Computed values

With r2SCAN meta-GGA, we obtain for Ir6CoMn (P4/mmm) a density of states at the Fermi level with spin-orbit coupling of 0.85 per eV per atom and an E_coh (SOC) of 5.89 eV atom⁻¹.
Calculations on CuSr2AtO6 (C2/m) with r2SCAN meta-GGA yield a density of states at the Fermi level with spin-orbit coupling of 0.16 per eV per atom.
Calculations on Hg2AsF6 (C2/m) with r²SCAN+rVV10 yield a density of states at the Fermi level with spin-orbit coupling of 0.05 per eV per atom.
With r2SCAN meta-GGA, we obtain for La3Pt2Zn4 (C2/m) a density of states at the Fermi level with spin-orbit coupling of 0.64 per eV per atom and an E_coh (SOC) of 3.84 eV atom⁻¹.
With r2SCAN meta-GGA, we obtain for HfZr (C2/m) a density of states at the Fermi level with spin-orbit coupling of 0.72 per eV per atom and an E_coh (SOC) of 5.79 eV atom⁻¹.
With r2SCAN meta-GGA, we obtain for RhIr2Pt2 (C2/m) a density of states at the Fermi level with spin-orbit coupling of 1.18 per eV per atom and an E_coh (SOC) of 5.64 eV atom⁻¹.
With r2SCAN meta-GGA, we obtain for Sc5Pt2Au2 (Cmce) a density of states at the Fermi level with spin-orbit coupling of 0.86 per eV per atom.
Calculations on PtRhMg4La2 (Amm2) with r2SCAN meta-GGA yield a density of states at the Fermi level with spin-orbit coupling of 0.59 per eV per atom and an E_coh (SOC) of 3.73 eV atom⁻¹.
With r2SCAN meta-GGA, we obtain for AuPd4Ca5 (P4/mmm) a density of states at the Fermi level with spin-orbit coupling of 0.34 per eV per atom.
With r2SCAN meta-GGA, we obtain for Mn3Pt4Cu (Pmmm) a density of states at the Fermi level with spin-orbit coupling of 0.24 per eV per atom and an E_coh (SOC) of 4.88 eV atom⁻¹.
With r2SCAN meta-GGA, we obtain for Bi4Rh5Sr2 (Fmmm) a density of states at the Fermi level with spin-orbit coupling of 0.49 per eV per atom.
With r2SCAN meta-GGA, we obtain for Sn2Hg2YbCa (P3m1) a density of states at the Fermi level with spin-orbit coupling of 0.23 per eV per atom.
With r2SCAN meta-GGA, we obtain for AlHf6N (R-3) a density of states at the Fermi level with spin-orbit coupling of 0.78 per eV per atom and an E_coh (SOC) of 6.13 eV atom⁻¹.
With r2SCAN meta-GGA, we obtain for Ba2Pt3CuSb4 (P-4m2) a density of states at the Fermi level with spin-orbit coupling of 0.47 per eV per atom.
With r2SCAN meta-GGA, we obtain for MnCrWTi (F-43m) a density of states at the Fermi level with spin-orbit coupling of 0.59 per eV per atom and an E_coh (SOC) of 4.72 eV atom⁻¹.
Calculations on Bi2AuBa5O (P4/mmm) with r²SCAN+rVV10 yield a density of states at the Fermi level with spin-orbit coupling of 0.35 per eV per atom.